Computed values

| formula | case | method | result |
|---|---|---|---|
| bare α-Al2O3(0001) | recoil ejection of Al from the surface, kick 50° from the outward normal at a random open azimuth to the Al atom, which has 3 Al-O bonds to the surface and is outermost, 1.37 nm² cell at 0 K, one trajectory after a recoil of 24.06 eV | r2SCAN molecular dynamics | kinetic energy of the Al along the normal (at 57.26 fs) 2.10 eV; kinetic energy of the Al along the normal (at 70.93 fs) 1.71 eV |
| clean AlN(101̄0) surface | recoil ejection of Al from the surface, 15.51 eV recoil of an Al lying 0.21 Å below the topmost atom (3 Al-N bonds to the surface) at 25° to the outward normal, random open azimuth, 0.93 nm² supercell, 0 K, one trajectory | r2SCAN molecular dynamics | kinetic energy of the Al along the normal (at 6.11 fs) 11.32 eV; kinetic energy of the Al along the normal (at 11.86 fs) 9.15 eV; kinetic energy of the Al along the normal (at 18.24 fs) 7.10 eV; kinetic energy of the Al along the normal (at 25.38 fs) 5.50 eV; kinetic energy of the Al along the normal (at 34.5 fs) 4.29 eV; kinetic energy of the Al along the normal (at 43.03 fs) 3.33 eV |